Calculations on Mg3SOSe [Cc] with SCAN+rVV10 yield an energy of mixing from Mg3S2Se and Mg3O2Se in the Cc structure of 47.52 meV/atom.